formula & theory & remark & result \\
\hline
2D heterostructure ZrSSe/PtSSe & r2SCAN+rVV10 & - & interlayer adhesion energy 14.5 meV Å⁻²; interlayer spacing 3.43 Å; interface dipole Δ 0.0924 eV \\
In(101) [I4/mmm]/PaAs(100) [Fm$\bar{3}$m] & r2SCAN+rVV10 & - & separation work 1.32 J m⁻²; d$_{min}$ (film–substrate) 3.12 Å; contact potential difference Φ(In) − Φ(PaAs) 0.616 eV \\
Ag(111) [Fm$\bar{3}$m]/MgSiN$_2$(100) [Pna2$_1$], fit 2 & r2SCAN+rVV10 & this method failed a lab check: work of separation & separation work 1.32 J m⁻² \\
HfIr$_3$(111) [Pm$\bar{3}$m]/KLaTe$_2$(0001) [R$\bar{3}$m] & r2SCAN+rVV10 & - & d$_{min}$ (film–substrate) 3.26 Å; interface dipole Δ 2.36 eV \\